r2SCAN meta-GGA gives Ge replacing Ru at the coherent twin interface with (111) twin plane in elemental ruthenium (Fm-3m) (remark: this method missed its lab check; the reference site may not be converged) a change in fault energy per 1% of sites, estimated for a dilute random solid solution of 13.3 mJ/m².

r2SCAN meta-GGA gives substitutional Be on the Cu site at the (111) intrinsic stacking fault in copper (Fm-3m) (remark: this method missed its lab check) a change in fault energy per 1% of sites, estimated for a dilute random solid solution of -2.3 mJ/m².